| formula | case | functional | remark | result |
|---|---|---|---|---|
| Si(111) whose top-layer Si atoms each carry one H | etch step (*Si)GeH2(OH) + HF(g) → *SiH + GeH2F(OH)(g) (HF breaking the last Ge-Si back bond), 1.15 nm² cell | transition-state theory on r²SCAN+rVV10 | this method missed its lab check on barriers | log10(rate/s⁻¹) per free site, from the gas at 1 Torr and 25 °C -19.6; log10(rate/s⁻¹) per free site, from the gas at 1 Torr and 250 °C -10.0; log10(rate/s⁻¹) per free site, from the gas at 1 Torr and 600 °C -4.9; log10(k/s⁻¹) from the adsorbed state at 25 °C -18.2; log10(k/s⁻¹) from the adsorbed state at 250 °C -5.0; log10(k/s⁻¹) from the adsorbed state at 600 °C 2.0 |
| amorphous SiO2 with 4.1 F/nm² | ligand transfer F* + AlCl(CH3)2 → CH3* + AlFCl(CH3), which hands CH3 to a top Si atom (originally bonded to 3 O and 1 F), 1.45 nm² cell | transition-state theory on ωB97M-V//r²SCAN+rVV10 | r2SCAN+rVV10 missed its lab check on barriers; a higher saddle may lie on the way; one patch of a glass that a learned potential made | log10(rate/s⁻¹) per free site, from the gas at 1 Torr and 150 °C -7.8; log10(rate/s⁻¹) per free site, from the gas at 1 Torr and 250 °C -6.5; log10(rate/s⁻¹) per free site, from the gas at 1 Torr and 350 °C -5.5; log10(k/s⁻¹) from the adsorbed state at 150 °C -4.8; log10(k/s⁻¹) from the adsorbed state at 250 °C -1.7; log10(k/s⁻¹) from the adsorbed state at 350 °C 0.3 |
| adsorbate-free GaAs(110) | reaction PH3(g) → PH2* + H* (dissociative adsorption; PH2 goes to the Ga atom and H to the As atom) at two bonded surface atoms (bare Ga and bare As), 1.35 nm² cell | transition-state theory on HSE06-D3(BJ)//r²SCAN+rVV10 | r2SCAN+rVV10 missed its lab check on barriers | log10(rate/s⁻¹) per free site from the gas at 1 Torr, 400 °C -1.2; log10(rate/s⁻¹) per free site from the gas at 1 Torr, 550 °C -0.5; log10(rate/s⁻¹) per free site from the gas at 1 Torr, 700 °C 0.1; log10(k/s⁻¹) from the adsorbed state at 400 °C 2.3; log10(k/s⁻¹) from the adsorbed state at 550 °C 4.2; log10(k/s⁻¹) from the adsorbed state at 700 °C 5.5 |
| otherwise H-terminated 4H-SiC(0001) with bilayer steps | reaction SiH4(g) → SiH3* + H* (dissociative adsorption) at two neighbouring atoms of a step's edge (bare C and bare C), 2.62 nm² cell | transition-state theory on r²SCAN+rVV10 | this method missed its lab check on barriers; a spin crossing wasn't calculated; its electronic state is in doubt | log10(rate/s⁻¹) per free site from the gas at 1 Torr, 1100 °C 4.2; log10(rate/s⁻¹) per free site from the gas at 1 Torr, 1350 °C 4.4; log10(rate/s⁻¹) per free site from the gas at 1 Torr, 1600 °C 4.5 |
| β-ZrF4(100) with one added ZrF4 unit | ligand transfer F* + SiCl2(CH3)2 → Cl* + SiFCl(CH3)2, which hands Cl to the added Zr atom (originally bonded to 6 F), 1.54 nm² cell | transition-state theory on ωB97M-V//r²SCAN+rVV10 | r2SCAN+rVV10 missed its lab check on barriers | log10(rate/s⁻¹) per free site, from the gas at 1 Torr and 150 °C -1.0; log10(rate/s⁻¹) per free site, from the gas at 1 Torr and 250 °C -0.8; log10(rate/s⁻¹) per free site, from the gas at 1 Torr and 350 °C -0.7; log10(k/s⁻¹) from the adsorbed state at 150 °C 4.3; log10(k/s⁻¹) from the adsorbed state at 250 °C 5.8; log10(k/s⁻¹) from the adsorbed state at 350 °C 6.7 |
| β-Si3N4(0001) surface with 6.0 NH2 groups and 6.0 NH groups per nm² | etch step (*N)2(*NH)SiH + HF(g) → (*N)2SiHF···*NH2 (HF adding across the Si-N back bond (to *NH)), 1.50 nm² cell | transition-state theory on HSE06-D3(BJ)//r²SCAN+rVV10 | r2SCAN+rVV10 missed its lab check on barriers; a higher saddle may lie on the way | log10(r/s⁻¹) for barrier crossing per vacant site from the gas at 1 Torr and 250 °C -3.2; log10(r/s⁻¹) for barrier crossing per vacant site from the gas at 1 Torr and 600 °C -0.9; log10(k/s⁻¹) for barrier crossing from the adsorbed state at 25 °C -9.0; log10(k/s⁻¹) for barrier crossing from the adsorbed state at 250 °C 0.2; log10(k/s⁻¹) for barrier crossing from the adsorbed state at 600 °C 5.1 |
| amorphous HfO2 with 6.7 F per nm² | ligand transfer F* + HCl → Cl* + HF, which hands Cl to a top Hf atom (originally bonded to 5 F and 1 O), 1.19 nm² cell | transition-state theory on ωB97M-V//r²SCAN+rVV10 | r2SCAN+rVV10 missed its lab check on barriers; a lower path may exist; one patch of a glass that a learned potential made; the barrier may be largely the molecule's release from another site; the products lie above the transition state; the surface is metastable, as it has a lower form | log10(rate/s⁻¹) per free site, from the gas at 1 Torr and 150 °C 1.7; log10(rate/s⁻¹) per free site, from the gas at 1 Torr and 250 °C 1.9; log10(rate/s⁻¹) per free site, from the gas at 1 Torr and 350 °C 2.0 |
| Cl-covered Si(001)-2×1, with one Ge atom just under the site | reaction SiCl2(g) + Cl* → SiCl3* (insertion in a surface bond) at a surface Si atom, 2.36 nm² cell | transition-state theory on rev-vdW-DF2//r²SCAN+rVV10 | not checked against measurements | log10(rate/s⁻¹) per free site from the gas at 1 Torr, 400 °C -0.3; log10(rate/s⁻¹) per free site from the gas at 1 Torr, 600 °C 0.1; log10(rate/s⁻¹) per free site from the gas at 1 Torr, 800 °C 0.4; log10(rate/s⁻¹) per free site from the gas at 1 Torr, 1000 °C 0.6; log10(k/s⁻¹) from the adsorbed state at 400 °C 8.8; log10(k/s⁻¹) from the adsorbed state at 600 °C 9.4 |